Computed values

- YGeSe [I4/mmm]: r2SCAN meta-GGA field gradient Vzz (Y) 3.03 ×10²¹ V/m², field gradient's asymmetry (Y) 0.00, field gradient Vzz (Ge) -14.9 ×10²¹ V/m², field gradient's asymmetry (Ge) 0.35, quadrupole coupling size (Ge) 70.6 MHz, highest NQR line (Ge) 11.7 MHz
- Cs₂Ag₂NpSe₄ [#12]: r²SCAN+rVV10 field gradient Vzz (Cs) -6.74 ×10²¹ V/m², field gradient's asymmetry (Cs) 0.17, quadrupole coupling size (Cs) 0.559 MHz, highest NQR line (Cs) 0.119 MHz, field gradient Vzz (Ag) -1.30 ×10²¹ V/m², field gradient's asymmetry (Ag) 0.84
- Rb₃AcBi₂S₆ [#12]: r²SCAN+rVV10 field gradient Vzz (Bi) -0.42 ×10²¹ V/m², field gradient's asymmetry (Bi) 0.07, quadrupole coupling size (Bi) 4.24 MHz, highest NQR line (Bi) 0.706 MHz, field gradient Vzz (Ac) 17.3 ×10²¹ V/m², field gradient's asymmetry (Ac) 0.01
- CaAl2SiO6 [C2]: r2SCAN meta-GGA field gradient Vzz (Si) -1.68 ×10²¹ V/m², field gradient's asymmetry (Si) 0.58
- Au₅Zn₂ [#15]: r2SCAN meta-GGA field gradient Vzz (Zn) 1.90 ×10²¹ V/m², field gradient's asymmetry (Zn) 0.89, quadrupole coupling size (Zn) 5.60 MHz, highest NQR line (Zn) 1.51 MHz
- K2Pt(CN)6 [P-31m]: r2SCAN meta-GGA field gradient Vzz (N) -7.62 ×10²¹ V/m², field gradient's asymmetry (N) 0.00, quadrupole coupling size (N) 3.77 MHz, highest NQR line (N) 2.83 MHz
- BaEuAu₂ [#31]: r2SCAN meta-GGA field gradient Vzz (Ba) -6.88 ×10²¹ V/m², field gradient's asymmetry (Ba) 0.72, quadrupole coupling size (Ba) 39.3 MHz, highest NQR line (Ba) 21.2 MHz, field gradient Vzz (Eu) 7.43 ×10²¹ V/m², field gradient's asymmetry (Eu) 0.49
- Nb₃AuGa [#198]: r2SCAN meta-GGA field gradient Vzz (Nb) 4.95 ×10²¹ V/m², field gradient's asymmetry (Nb) 0.88, quadrupole coupling size (Nb) 38.3 MHz, highest NQR line (Nb) 5.96 MHz, field gradient Vzz (Ga) -3.80 ×10²¹ V/m², field gradient's asymmetry (Ga) 0.00
- BaPdCl₄ [#60]: r²SCAN+rVV10 field gradient Vzz (Ba) -3.44 ×10²¹ V/m², field gradient's asymmetry (Ba) 0.89, quadrupole coupling size (Ba) 19.6 MHz, highest NQR line (Ba) 11.0 MHz
- K₂Ga₂Sb₂O₇ [#164]: r2SCAN meta-GGA field gradient Vzz (K) 0.91 ×10²¹ V/m², field gradient's asymmetry (K) 0.00, quadrupole coupling size (K) 1.32 MHz, highest NQR line (K) 0.661 MHz, field gradient Vzz (Ga) -1.00 ×10²¹ V/m², field gradient's asymmetry (Ga) 0.00
- Eu2OsH6 [Fm-3m]: r2SCAN meta-GGA field gradient Vzz (Eu) 0.00 ×10²¹ V/m², field gradient Vzz (Os) 0.00 ×10²¹ V/m², field gradient Vzz (H) 0.97 ×10²¹ V/m², field gradient's asymmetry (H) 0.00, quadrupole coupling size (H) 0.067 MHz, highest NQR line (H) 0.050 MHz
- CuRuF₇ [#74]: r²SCAN+U field gradient Vzz (Cu) 24.2 ×10²¹ V/m², field gradient's asymmetry (Cu) 0.05, quadrupole coupling size (Cu) 129 MHz, highest NQR line (Cu) 64.5 MHz, field gradient Vzz (Ru) -10.4 ×10²¹ V/m², field gradient's asymmetry (Ru) 0.11